r²SCAN+D3(BJ) run on LaNOSr [#160] finished: average ε_∞ = 5.422, directionally averaged long-wavelength refractive index = 2.328